Calculated properties

## Al at the Σ11 (113)[1-10] symmetric tilt grain boundary in bcc Mo, 1.01 solute atoms per nm²
r2SCAN meta-GGA results
remark: this method missed its lab check
segregation energy at the most stable site, relative to the most stable site in bulk Mo (negative = bound): -0.47 eV

## hafnium nitride (HfN) [Fm-3m], Li diffusing by the vacancy mechanism, on Hf's site, paired with a vacancy of Hf
r2SCAN meta-GGA results
Bader charge of Li in the lowest-energy configuration: 0.89 e
m_Li, lowest-energy state: 0.0 Bohr magnetons
ΔV_rel (ground state): -5.8 Å³
shortest Li-N distance in the lowest-energy state: 2.27 Å

## thermal ALD of Al3Ti on Al-terminated Al3Ti(110) from TiBr4, then Al(CH3)3, then H2, doses: 10 Pa for 2 s then 100 Pa for 10 s then 100 Pa for 10 s, with 5 s purges
a mean-field microkinetic model on optB88-vdW//rev-vdW-DF2 (worse than guessing on published processes) results
remark: this model missed its lab check; saturation is unsure, as dense layers rebuild the surface; no growth of Al3Ti, with solid TiC favoured; that may be false, as this functional puts deposition too far uphill; not yet steady
net per-cycle Al growth at 100 °C: -0.015 atoms/nm²
net per-cycle Ti growth at 100 °C: 0.017 atoms/nm²

## Ru thermal ALD on Ru(0001) with Ru(DMBD)(CO)3 as the precursor and N2O as the co-reactant, doses: 10 Pa for 2 s then 100 Pa for 10 s, with 5 s purges, dmbd: 2,3-dimethylbutadiene
a mean-field microkinetic model on optB88-vdW//rev-vdW-DF2 (worse than guessing on published processes) results
remark: this model missed its lab check; the model has no sink for the precursor's carbon, so any that stays limits growth; self-limited growth, with solid C favoured
net per-cycle Ru growth at 300 °C: 2.5 atoms/nm²

## (CH3)2NNH2 adsorbed on Cu(111)
rev-vdW-DF2 results
d(N_ads–Cu_surf), shortest: 2.16 Å
C–N bond distance in the adsorbate: 1.47 Å
intramolecular N–N bond length of the adsorbed species: 1.47 Å

## vacant O site near the boundary between non-crystalline SiO2 and non-crystalline InGaZnO4 (model 2), 1.3 Å into the amorphous InGaZnO4 from interface 2, total charge 0, reaction: the O vacancy + H2 → 2 H on its cations
r2SCAN+rVV10 + transition-state theory with a kT/h prefactor results
remark: one path at one site in one model; an end point may not be fully relaxed; more than one step, with one saddle converged; not checked against measurements
log10 of the ZPE-corrected reverse rate constant in s⁻¹ at 125 °C: -3.7
log10 of the ZPE-corrected reverse rate constant in s⁻¹ at 400 °C: 3.3

## C14 HfAl2, r2SCAN structure
LAK + Boltzmann transport with a constant mean free path results
remark: not checked against measurements
relative resistivity change in a transverse magnetic field (orbital effect, averaged over three axes, B times mean free path of 100 T nm): 7.5 %
relative resistivity change in a transverse magnetic field (orbital effect, averaged over three axes, B times mean free path of 1000 T nm): 170 %
orbital contribution to the longitudinal magnetoresistance at Bλ = 100 T nm, averaged over x, y and z: 3.6 %
orbital contribution to the longitudinal magnetoresistance at Bλ = 1000 T nm, averaged over x, y and z: 33 %

## acid ionization [Ag(OH)(H2O)](aq) ⇌ H⁺(aq) + [Ag(OH)2]⁻(aq)
ωB97M-V/SMD//B3LYP-D4 with no outer waters and a literature proton hydration energy results
remark: this method missed its lab check; the method's mean absolute error on like measurements is 4.1 log units
ionisation constant pKa at 25 °C: 11.5
standard Gibbs free energy change for the reaction at 25 °C: 65.5 kJ mol⁻¹

## aluminum (Al) [Fm-3m], in tension along [111], other stresses relaxed
RPBE results
remark: past the first instability in r2SCAN
true stress in tension at 17.5% strain: 9.04 GPa
true stress in tension at 20% strain: 9.53 GPa
true stress in tension at 22.5% strain: 9.87 GPa
true stress in tension at 25% strain: 10.1 GPa
true stress in tension at 27.5% strain: 10.2 GPa
true stress in tension at 30% strain: 10.2 GPa

## V_O in amorphous In-Ga-O (In:Ga = 1:5 at. ratio)
HSE06 (relaxed in HSE06) results
remark: a learned potential made the glass; not checked against measurements; only 12 of 32 sites gave a value; in r2SCAN it would probably ionise first at most sites; a larger cell would probably lower r2SCAN's barrier at most sites
site-to-site spread (SD) of the lowest single-jump vacancy barrier, q = 0: 0.69 eV

## cyclo[BBB] adsorbed on Ir(211)
rev-vdW-DF2 results
remark: some starts fell apart, so it may be short-lived
d(B_ads–Ir_surf), shortest: 2.04 Å
longest B–B bond in the adsorbed species: 1.91 Å

## InF3(01-12), ligand transfer F* + Si(CH3)4 → CH3* + SiF(CH3)3, which hands CH3 to a top In atom (originally bonded to 6 F), 1.17 nm² cell
ωB97M-V//r2SCAN+rVV10 results
remark: r2SCAN+rVV10 missed its lab check on barriers; a lower path may exist
intrinsic activation energy (relative to the adsorbed reactant): 0.89 eV
apparent activation barrier relative to the separated reactants: 0.48 eV
reverse barrier height referenced to the adsorbed products: 1.54 eV
max_(i<j) (E_j − E_i) along the reaction path, including desorption: 1.03 eV

## α-alumina [R-3c], Ge dopant on an Al site (Ge(Al)), charge -1, no free-carrier scattering, 1e20 defects/cm³
HSE06 (partly with r2SCAN force constants) + T-matrix and Boltzmann transport results
remark: the same calculation in r2SCAN missed its lab check on dopants that give free carriers; the defect's scattering is probably a little low
300 K lattice thermal conductivity k_⊥c: 27.0 W/mK
κ_ph(300 K) along c: 27.3 W/mK

## HZO (HfZrO4) [Pc], Hf vacancy (V(Hf)), polar orthorhombic phase, Hf and Zr in alternate (001) planes, charge -2, atom: Hf with 6 O at 2.01 to 2.22 Å, 3.9 Å from the defect
r2SCAN ΔSCF results
remark: such values missed their lab check, which had only other elements; the frozen core may make Hf's shifts 10 to 20% too large
Hf 4f core-level shift relative to the perfect crystal: -0.15 eV
initial-state term of ΔE_B(Hf 4f) (defective minus perfect crystal): -0.15 eV
core-hole screening component of the hafnium 4f XPS chemical shift vs. the defect-free crystal: 0.00 eV

## amorphous InZnO_x (In/Zn = 1/5), Zn atom (bonded to 4 O; 2.52 Å from the defect) at interstitial H (charge -1; as a hydroxyl; nearest metals Zn at 2.4 Å, Zn at 2.5 Å, In at 2.6 Å, Zn at 2.7 Å and In at 2.9 Å)
HSE06 on r2SCAN geometries results
remark: such values missed their lab check; a learned potential made the glass; it may ionize in a larger cell; metals trap two of the electrons, and in HSE06 such forms are almost never as stable as charge +1
QCC C_Q for Zn-67: 23.5 MHz

## Mo + Bi system (two neutral atoms in free space), lowest electronic state found, relative to the separate atoms
scalar-relativistic MP2 results
remark: not checked against measurements; lacks spin-orbit coupling, which matters here
interaction potential at an internuclear distance of 1.2 Å: 133.0 eV
interaction potential at an internuclear distance of 1.3 Å: 89.52 eV
interaction potential at an internuclear distance of 1.4 Å: 60.44 eV
interaction potential at an internuclear distance of 1.5 Å: 41.00 eV
interaction potential at an internuclear distance of 1.6 Å: 27.11 eV
interaction potential at an internuclear distance of 1.8 Å: 11.14 eV

## the reaction CH2C(C)CH* → CH2CC* + CH* on Si-terminated tetragonal MoSi2(112)
r2SCAN+rVV10//rev-vdW-DF2 results
remark: the same calculation in rev-vdW-DF2 missed its lab check; the surface itself rearranges
transition-state energy relative to the adsorbed reactant: 2.21 eV

## the aqueous cleavage of the Si-N bond of Si(NHSiH3)2(NH2)-NHSiH3 (a cluster model of silicon nitride) by water, 3 further explicit waters, in pure water, associative path
ωB97M-V/SMD//B3LYP-D4 results
remark: this method missed its lab check; in ωB97M-V/SMD it lies below a neighboring minimum, so is no barrier from that side
free energy at 25 °C of the third activated complex (cleavage of the Si-N bond) with the separated reactants taken as zero: 25.1 kJ mol⁻¹

## LaF3(0001), reaction La(acac)* + F* + Sn(acac)2(g) → La(acac)2* + SnF(acac)(g) at a top La atom (originally bonded to 9 F), 1.33 nm² cell
RPBE//r2SCAN+rVV10 results
remark: not checked against measurements; a state may be metastable
reaction energy of the ligand's uptake: 0.54 eV

## zinc blende GaN co-doped with 25% Mg and 25% Hf on the cation sites, stress-free, one quasi-random Ga24Mg12Hf12N48 cell
r2SCAN+rVV10 results
V per cation: 25.18 Å³

## InGaZnO4 quenched into the amorphous state at 3 K ps⁻¹, Zn atom (bonded to 5 O; to 4 O without the defect; 3.60 Å from the defect) at an O vacancy (charge +2; the missing O was bonded to 1 In, 1 Ga and 2 Zn; nearest metals Zn at 2.1 Å, Zn at 2.2 Å, Ga at 2.2 Å, In at 2.3 Å and Ga at 2.9 Å)
HSE06 on r2SCAN geometries results
remark: such values missed their lab check; a learned potential made the glass
QCC C_Q for Zn-67: -23.7 MHz

## gas-phase reaction Ge(CF3)Cl3 → GeCl3 + CF3
a collision-limit estimate on PBE0-D3(BJ) results
remark: not checked against measurements
log10 k_∞ (s⁻¹), upper bound, 200 °C: -9.5
log10 k_∞ (s⁻¹), upper bound, 300 °C: -4.4
log10 k_∞ (s⁻¹), upper bound, 400 °C: -0.8

## CuAu-ordered GaAlAs2, Cr dopant on a Ga site (Cr(Ga)), an ordered alloy
r2SCAN meta-GGA results
minimum Cr–As interatomic distance in charge state -2: 2.50 Å
Cr dopant offset from the lattice site at q = -2: 0.02 Å

## antipolar Pbca-Hf0.5Zr0.5O2 with 6.25% of the host cations replaced by yttrium and 1.56% of the oxygen sites left vacant to compensate, clamped to the polar phase's (001) plane at +2% biaxial strain, in its own lowest orientation, one quasi-random Hf15Zr15Y2O63 cell
r2SCAN+rVV10 results
remark: not checked against measurements
shortest pseudocubic lattice parameter: 4.954 Å
intermediate pseudo-cubic cell parameter: 5.156 Å
pseudocubic long-axis length: 5.368 Å

## gas-phase reaction SnF2Cl2 → SnF2Cl + Cl
r2SCAN-D4//PBE0-D3(BJ) results
bond dissociation energy at 298 K (as an enthalpy): 343.0 kJ mol⁻¹

## loss of H⁻ from gaseous NSi2H6⁻ to give SiH3NSiH2, parent molecule: disilylaminyl radical
ωB97M-V//ωB97X-D3(BJ) results
remark: not checked against measurements
reaction energy for dissociation at 0 K: 3.93 eV

## H-covered GaN(0001), with one In atom in the nearest like top site that isn't bonded to the site, reaction H* + H* → H2(g) (recombinative desorption) at two neighbouring top atoms (Ga-H and Ga-H), H on three top atoms in four, 1.05 nm² cell
r2SCAN+rVV10 results
transition-state interatomic distance of the H–H bond made in the reaction: 0.78 Å
R(Ga-H) in the transition-state geometry, shorter of the two bonds broken: 2.41 Å
transition-state interatomic distance of the Ga–H bond broken in the reaction, larger of two values: 2.43 Å
lower bound on the imaginary mode frequency at the first-order saddle point: 389 1/cm

## gas-phase reaction between MoO2Br2 and CH4 yielding the addition product Mo(CH3O)(OH)Br2
ωB97M-V//ωB97X-D3(BJ) results
remark: not checked against measurements
H(TS) − H(separated reactants) at 298 K on the singlet (S = 0) surface: 339.9 kJ mol⁻¹

## amorphous InZnO_x (In/Zn = 1/2), Zn atom (bonded to 3 O; to 4 O without the defect; 2.04 Å from the defect) at an O vacancy (charge 0; the missing O was bonded to 1 In and 3 Zn; nearest metals In at 1.9 Å, Zn at 2.0 Å, Zn at 2.5 Å, Zn at 2.6 Å and Zn at 3.3 Å)
LAK on r2SCAN geometries results
remark: such values missed their lab check; a learned potential made the glass; the structure isn't a minimum in HSE06; includes a lasting rearrangement of the glass
QCC C_Q for Zn-67: -7.8 MHz

## clean W(110), reaction HfCl4 → HfCl3* + Cl* at a full inhibitor layer of tris(dimethylamino)(methyl)silane (bound by SiMe(NMe2)3 → SiC5H15N2* + C2H6N*; 1.3 per nm²), 1.48 nm² cell
r2SCAN+rVV10 results
remark: not checked against measurements; a product has no bond to the surface, and might desorb; other bonds change too; the inhibitors move aside, over an unknown barrier
final-state energy with products adsorbed, relative to reactants at infinite separation: -1.41 eV

## monoclinic hafnium oxide, Ni in an interstitial position (Ni(i)), charge +3, spin 1/2, about C1 symmetry, nucleus: O with 1 Ni at 1.83 Å and 3 Hf at 2.18 to 2.22 Å, 1.83 Å from the atom with the most spin, the higher in isotropic coupling's size of 2 such
PBEsol on HSE06 geometries results
¹⁷O A_iso: -2.12 MHz
anisotropic ¹⁷O hyperfine coupling constant b (A∥ = a + 2b): 1.44 MHz
quadrupolar coupling constant χ of oxygen-17: -5.67 MHz
Voronoi atomic spin population ρ: 0.003 electrons

## clean Si(100)-p(2×2) with buckled dimers, one impact of a neutral 50 eV Ar atom, incident at 75° from the normal, on a line that passes 1.56 Å from Si at the top and 1.55 Å from Si 0.7 Å below the top, slab at 0 K, at the moment of the greatest force on the projectile
r2SCAN molecular dynamics results
remark: one trajectory, not a mean
instantaneous force on the projectile: 11.1 eV/Å
projectile–Si nearest-neighbor distance: 1.79 Å
depth z of the projectile (z = 0 at the topmost host atom, z > 0 below): -1.60 Å
projectile KE: 44.77 eV